Calculations on interstitial Ar in rhombohedral Bi2Se3 (space group R-3m) with r2SCAN+rVV10 (remark: the guest may have taken a host atom's site) yield a d_min(Ar–Bi), q = +2 of 3.32 Å.